Within PBEsol, Pd3Ca (Pm-3m, #221) is found to have a formation energy from the elements of -0.5 eV atom⁻¹.